Computed values

With rev-vdW-DF2, we obtain for the dissociation of adsorbed SiH₃F into adsorbed SiH₂F and H on Ru(0001) (remark: this method missed its lab check; it probably has a faster way to split; no saddle, as the path falls straight to the products; a reactant or product has no intact minimum; further bonds break past the saddle) an E_max of the proposed path vs. gas-phase reactant of -3.06 eV. With rev-vdW-DF2//r2SCAN+rVV10, we obtain for the reaction Hf(NH3)* + NH3(g) → Hf(NH3)2* at a top Hf atom (originally bonded to 6 F) on HfF₄(100) slab (surface area of 1.52 nm² per cell) (remark: not checked against measurements) a ligand uptake energy (negative = exothermic) of -1.02 eV. Calculations on interstitial Na in zinc-blende GeSi (F-43m) with HSE06 + a hydrogenic model with r2SCAN's band mass (remark: a lower state may be missing; this method missed its lab check) yield a transition level ε(0/+) measured from the VBM of 1.07 eV and a transition level ε(0/+) measured down from the CBM of 0.02 eV. With PBE0-D3(BJ)//ωB97X-D3(BJ), we obtain for the gas-phase dissociative ionization e⁻ + S(O)H → SO + H⁺ + 2 e⁻ (remark: not checked against measurements) a minimum energy thermochemically required for the reaction at 0 K of 16.08 eV. Calculations on O-site N in amorphous Ga-Zn mixed oxide ([Ga]:[Zn] = 2:1) (for EF at the conduction band minimum and ½N₂ and ½O₂ reservoirs, at the oxygen site formerly bound to gallium at 1.82 and 1.84 Å and zinc at 1.95 Å) with HISS (remark: a learned potential made the glass; not checked against measurements, and a related check on crystals missed; a single hole may be bound too weakly; one site in one model) yield an E^f (q = 0) of 4.68 eV. Calculations on P21/m AuAl(010) with one adsorbed C atom per cell (160 Å² surface cell, cell with β = 92°) with PBEsol with spin–orbit coupling + Boltzmann transport (remark: the same calculation in r2SCAN missed its lab check on pure metals; includes a change of the whole surface's reconstruction; a wider cell would probably scatter more) yield a 1 - p (0 for a specular surface) of 0.488, a direction-averaged (ρ − ρ_bulk)·d per surface of a thick film of 10.23 μΩ cm nm, a resistivity increase due to surface scattering times film thickness, per surface, for thick films carrying current along [100] of 12.69 μΩ cm nm, an added resistivity times thickness per surface of a thick film (current perpendicular to [100]) of 7.78 μΩ cm nm, a non-specular (diffuse) scattering cross section per defect of 42.5 Å² and an excess ρ·t over the clean surface for a normalized defect density of 1 nm⁻² of 8.90 μΩ cm nm. With LAK, we obtain for La on Si's site in a stack of amorphous SiO2 between Ru(0001) electrodes with 1.1 more O per nm² (2.8 Å from the electrode's outer plane at interface 1, at a site bonded to 4 O, 10.5×10¹³ per cm²) (remark: one site in one model; includes another atom's leaving its site) a Bader charge transfer from defect to electrode, in electrons gained by the electrode of -0.31 and a Bader charge on La of 2.14 e. Calculations on the gas-phase reaction SiH3(OH) → SiH3 + OH with PBE0-D3(BJ) (remark: not checked against measurements) yield a bond dissociation enthalpy at 298 K of 490.3 kJ mol⁻¹ and a molar reaction entropy Δ_rS_m at 298 K and 1 bar of 143 J/(mol K).